* Y4RuCu2Zn (R-3m): vdW-DF2 (remark: doubtful: it includes the strain energy of another functional's geometry) formation energy from the elements -0.4 eV per atom
* magnesium zirconium titanium oxide Mg2ZrTiO6 (P2_1/c, no. 14): optPBE-vdW (remark: doubtful: it includes the strain energy of another functional's geometry) formation energy from the elements -3.2 eV per atom
* CuBiSeTe (R-3m, no. 166), sheet, 1-layer slab: r2SCAN+D3(BJ) formation energy from the elements -0.2 eV per atom
* Sr-Zn-Hg-Al compound Sr2Zn2HgAl (P-6m2, no. 187): r²SCAN formation energy from the elements -0.3 eV per atom
* In2Al4As3Sb3 (Cm, no. 8): GGA-PBEsol formation energy from the elements -0.2 eV per atom
* Zn4Hg4TeSSe6 (Pm, no. 6): HSE formation energy from the elements -0.5 eV per atom
* potassium palladium cadmium chloride K2PdCd2Cl8 (C2/m, no. 12): GGA-PBEsol formation energy from the elements -1.3 eV per atom
* CsRb2K2LiBi2 (R-3m, no. 166): GGA-PBEsol formation energy from the elements -0.4 eV per atom
* Mo-Ni-Zn compound MoNi2Zn (P4/mmm, no. 123): HSE (remark: doubtful: it includes the strain energy of another functional's geometry) formation energy from the elements -0.1 eV per atom
* titanium vanadium germanide TiV2Ge2 (P4/mbm, no. 127): MS-PBEl (remark: doubtful: it includes the strain energy of another functional's geometry) formation energy from the elements -0.5 eV per atom
* tin zinc oxide Sn2ZnO3 (Pmn2_1, no. 31), sheet, 1-layer slab: MACE-MPA-0+D3(BJ) (machine-learned potential) formation energy from the elements -1.3 eV per atom
* iridium aluminum oxide IrAlO4 (P2_1/c, no. 14): mBEEF formation energy from the elements -1.8 eV per atom
* ZnSiO3 (Pnc2, no. 30): r²SCAN formation energy from the elements -2.2 eV per atom; vs measured: ZnSiO3 (phase not stated): formation enthalpy = -1262 kJ/mol
* Ba4PdRh7Cd4 (Cm): PET-OMat-S (machine-learned potential) formation energy from the elements -0.1 eV per atom
* CsRb3Br4F4 (Amm2, no. 38): LAK (remark: doubtful: it includes the strain energy of another functional's geometry) formation energy from the elements -2.1 eV per atom
* SnPbGe6Se6Te2 (Pm, no. 6): rMS-RPBEl (remark: doubtful: it includes the strain energy of another functional's geometry) formation energy from the elements -0.1 eV per atom